formula; symmetry; functional; result; experiment
orthorhombic Y₂MgPo₄(1 1 1) surface; Pnma; r2SCAN+rVV10; surface energy γ 0.53 J/m^2; -
beta-V2O5; P21/m; r2SCAN+U+rVV10; magnetization M 0.00 μB per atom; -
α-gallium fluoride; -; r2SCAN+rVV10; "ρ_calc 4.73 g cm⁻³; E_compound − E_competing phases -1034 meV per atom; E_coh 4.37 eV per atom"; density 4.47 g/cm³ (298 K), cohesive energy 4.35 eV per atom (heats of formation)
orthorhombic Tl₂SiO₅; Pnnm; r2SCAN meta-GGA; enthalpy of formation -1.53 eV per atom; -